First-principles data

Calculations on the Mg interstitial in orthorhombic antimony selenide in Pnma with HSE06 hybrid DFT (remark: the guest may have taken a host atom's site) yield a distance between Mg and its nearest neighbor Se in the 0 charge state of 2.49 Å.